Computed values

Compound & Case & Functional & Remark & Transition level above valence band of amorphous In2O3 (+2/0) [eV] \\
\hline
oxygen vacancy (V_O) close to the interface between amorphous HfO2 and amorphous In2O3 & d = 5.0 Å from interface 1 into a-In2O3, local coordination 4 × In & TASK & one site in one model; one charge is only metastable; the glass itself may hold the carrier; the defect moves or rebonds away from this site; not converged with the cell's size; a lower structure may be missing; the same calculation in HSE06 missed its lab check & 2.39 \\